Simulation summary

Q: What does PBEsol on HSE06 geometries give for the Zr-H pair (Zr_Al–Hᵢ) in AlN (charge +1, spin 1/2, about Cs symmetry, nucleus: Al with 4 N at 1.88 to 1.90 Å, 4.06 Å from the atom with the most spin) (remark: this charge is never the stable one)?
A: The ²⁷Al nuclear quadrupole coupling constant (NQCC) is 2.97 MHz and the spin density integrated over the atom's Voronoi cell is 0.010 electrons.